First-principles data

Q: What does r2SCAN+rVV10 give for C₉H₁₆N₂O₃ (No. 2)?
A: The hole effective mass at 27 degrees from the direction perpendicular to the bc plane is 13 m₀, the hole mass mh at 18° off the b-axis is 22 m₀ and the hole mass 10° off the ab-plane normal is 43 m₀.

Task: estimate the r2SCAN+rVV10 result for RbScAu₂Sb₂ (No. 164).
Answer: Sc 3d contribution to N(EF) in states per eV per Sc atom 0.72, Au 5d contribution to N(EF) in states per eV per Au atom 0.059, Sb 5s contribution to N(EF) in states per eV per Sb atom 0.011 and Sb 5p contribution to N(EF) in states per eV per Sb atom 0.21